Computed values

When Ga/Ta-substituted SrTiO₃ in the perovskite structure (1 Ti-site Ga and 1 Ti-site Ta per 8 f.u.) (lowest arrangement found, stress-free, space group R3, pseudocubic axes a ≤ b ≤ c, single domain at 0 K and fixed strain) is calculated with PBEsol (remark: the same calculation in r2SCAN+rVV10 missed its lab check; functionals disagree over twofold along one direction; functionals disagree on whether it's polar; the cell is polar, so this may be a frozen ferroelectric's response; omits the quantum motion that keeps real SrTiO3 non-polar), the min. principal dielectric constant (static) is 140, the intermediate principal static dielectric constant is 163 and the largest eigenvalue of the static dielectric tensor is 163. When TiO₂:La (rutile, 4 La_Ti + 2 V_O in 8 f.u.) (lowest arrangement found, stress-free, space group Cc, the ideal rutile cell's axes a ≤ b, single domain at 0 K and fixed strain) is calculated with r²SCAN+rVV10 with PBEsol's Born charges and ε∞ (remark: this method missed its lab check; the rutile cell is probably only metastable; the rutile cell is partly reconstructed; undoped rutile TiO2 comes out much too soft), the min. principal dielectric constant (static) is 19.1, the intermediate principal static dielectric constant is 19.4 and the largest eigenvalue of the static dielectric tensor is 31.3. We ran r²SCAN+rVV10 with PBEsol's Born charges and ε∞ on N/F-substituted CaTiO₃ in the perovskite structure (1 O-site N and 1 O-site F per 8 f.u.) (most stable configuration found, fully relaxed, P1 symmetry, pseudocubic a ≤ b ≤ c, clamped single-domain values at 0 K) (remark: this method missed its lab check; functionals disagree on how polar it is; the cell is polar, so this may be a frozen ferroelectric's response; r2SCAN+rVV10 overestimates undoped CaTiO3's permittivity) and found that its min. principal dielectric constant (static) is 112, its intermediate principal static dielectric constant is 158 and its largest eigenvalue of the static dielectric tensor is 175. When a rutile TiO₂ supercell (8 formula units) containing 1 interstitial H plus 1 Dy substituting for Ti (lowest-energy arrangement identified, unstressed, P1, a ≤ b in the ideal rutile setting, single-domain constant-strain response at 0 K) is calculated with r²SCAN+rVV10 with PBEsol's Born charges and ε∞ (remark: this method missed its lab check; the cell is polar, so this may be a frozen ferroelectric's response; undoped rutile TiO2 comes out much too soft), the min. principal dielectric constant (static) is 29.4, the intermediate principal static dielectric constant is 69.6 and the largest eigenvalue of the static dielectric tensor is 102. We ran PBEsol on rutile-structured TiO₂ with 2 aluminum substituted for titanium and 1 missing oxygen atom per 8 formula units (lowest-energy config. found, (110) film, +1% biaxial strain, SG Cm, ideal rutile axes a ≤ b, single-domain, 0 K, const. strain) (remark: the same calculation in r2SCAN+rVV10 missed its lab check; undoped rutile TiO2 comes out much too soft) and found that its min. principal dielectric constant (static) is 31.0, its intermediate principal static dielectric constant is 37.7 and its largest eigenvalue of the static dielectric tensor is 121. We ran r²SCAN+rVV10 with PBEsol's Born charges and ε∞ on the anatase polymorph of TiO₂ doped substitutionally with 2 Y (for Ti) and interstitially with 2 H per 8 formula units (lowest-energy configuration in the search, zero-stress geometry, symmetry P1, a ≤ b along the parent anatase axes, single-domain crystal at constant strain, 0 K) (remark: this method missed its lab check; the anatase cell is partly reconstructed) and found that its min. principal dielectric constant (static) is 24.0, its intermediate principal static dielectric constant is 30.9 and its largest eigenvalue of the static dielectric tensor is 55.8. When perovskite SrTiO3 with 1 Y for Ti and 1 Ta for Ti in 4 formula units (lowest arrangement found, stress-free, space group P1, pseudocubic axes a ≤ b ≤ c, single domain at 0 K and fixed strain) is calculated with LDA (remark: the same calculation in r2SCAN+rVV10 missed its lab check; the cell is polar, so this may be a frozen ferroelectric's response; omits the quantum motion that keeps real SrTiO3 non-polar), the min. principal dielectric constant (static) is 30.5, the intermediate principal static dielectric constant is 39.1 and the largest eigenvalue of the static dielectric tensor is 86.4. We ran PBEsol on rutile TiO2 with 2 Al for Ti and 1 O vacancy in 16 formula units (lowest arrangement found, (001) film at -1% biaxial strain, space group Cm, the ideal rutile cell's axes a ≤ b, single domain at 0 K and fixed strain) (remark: the same calculation in r2SCAN+rVV10 missed its lab check; the rutile cell can't hold a distortion that may lower it; a very soft mode makes the permittivity uncertain normal to the film; functionals disagree on whether it's polar; the cell is polar, so this may be a frozen ferroelectric's response; undoped rutile TiO2 comes out much too soft) and found that its min. principal dielectric constant (static) is 67.7, its intermediate principal static dielectric constant is 126 and its largest eigenvalue of the static dielectric tensor is 740. We ran LDA on Ruddlesden-Popper-type Sr₄Ti₃O₁₀ ((001) film clamped to the lattice of SrMoO3, space group Aea2, the ideal Ruddlesden-Popper cell's axes a ≤ b, single domain at 0 K and fixed strain) (remark: the same calculation in r2SCAN+rVV10 missed its lab check; the cell is polar, so this may be a frozen ferroelectric's response) and found that its min. principal dielectric constant (static) is 29.1, its intermediate principal static dielectric constant is 106 and its largest eigenvalue of the static dielectric tensor is 145. We ran PBEsol on CaZrO₃ perovskite (single-domain (111) film, -2% epitaxial strain, P21/c phase, pseudocubic setting a ≤ b ≤ c, T = 0 K, fixed strain) (remark: not checked against measurements) and found that its min. principal dielectric constant (static) is 28.7, its intermediate principal static dielectric constant is 29.4 and its largest eigenvalue of the static dielectric tensor is 47.9. When rutile-structured TiO₂ with 2 gallium substituted for titanium and 1 missing oxygen atom per 8 formula units (lowest-energy configuration found, (110) film epitaxially strained to MoO₂, space group P1, ideal rutile axes with a ≤ b, single domain at 0 K and constant strain) is calculated with r²SCAN+rVV10 with PBEsol's Born charges and ε∞ (remark: this method missed its lab check; for one orientation of the dopants; the cell is polar, so this may be a frozen ferroelectric's response; undoped rutile TiO2 comes out much too soft), the min. principal dielectric constant (static) is 29.3, the intermediate principal static dielectric constant is 37.2 and the largest eigenvalue of the static dielectric tensor is 50.9. When TiO₂:Al (rutile, 4 Al_Ti + 2 V_O in 16 f.u.) (lowest arrangement found, stress-free, space group C2/m, the ideal rutile cell's axes a ≤ b, single domain at 0 K and fixed strain) is calculated with PBEsol (remark: the same calculation in r2SCAN+rVV10 missed its lab check; undoped rutile TiO2 comes out much too soft), the min. principal dielectric constant (static) is 17.7, the intermediate principal static dielectric constant is 25.8 and the largest eigenvalue of the static dielectric tensor is 50.9. We ran LDA on rutile-structured TiO₂ with Ti-site co-substitution of 1 Pb and 2 Ta per 8-f.u. supercell (most stable configuration found, fully relaxed cell, monoclinic Cm, parent rutile axes with a ≤ b, monodomain, constant strain, T = 0 K) (remark: the same calculation in r2SCAN+rVV10 missed its lab check; the cell is polar, so this may be a frozen ferroelectric's response; undoped rutile TiO2 comes out much too soft) and found that its min. principal dielectric constant (static) is 16.9, its intermediate principal static dielectric constant is 42.8 and its largest eigenvalue of the static dielectric tensor is 44.8. We ran r²SCAN+rVV10 with PBEsol's Born charges and ε∞ on rutile-structured TiO₂ with 2 yttrium substituted for titanium and 1 missing oxygen atom per 8 formula units (epitaxial (001) film at +2% biaxial strain, lowest in energy of the configurations tested, Imm2, referred to ideal rutile axes, a ≤ b, mechanically clamped monodomain at 0 K) (remark: this method missed its lab check; undoped rutile TiO2 comes out much too soft) and found that its min. principal dielectric constant (static) is 13.5, its intermediate principal static dielectric constant is 39.3 and its largest eigenvalue of the static dielectric tensor is 58.2. We ran LDA on CaTiO₃ perovskite ((110)-oriented film under 0% biaxial strain, space group P1̄, pseudocubic axes with a ≤ b, single domain, 0 K, constant strain) (remark: the same calculation in r2SCAN+rVV10 missed its lab check; functionals disagree over twofold along one direction; r2SCAN+rVV10 overestimates undoped CaTiO3's permittivity) and found that its min. principal dielectric constant (static) is 154, its intermediate principal static dielectric constant is 176 and its largest eigenvalue of the static dielectric tensor is 224. We ran PBEsol on SrHfO₃ perovskite (single-domain (111) film, +2% epitaxial strain, P21/c phase, pseudocubic setting a ≤ b ≤ c, T = 0 K, fixed strain) (remark: not checked against measurements) and found that its min. principal dielectric constant (static) is 29.3, its intermediate principal static dielectric constant is 35.3 and its largest eigenvalue of the static dielectric tensor is 38.2.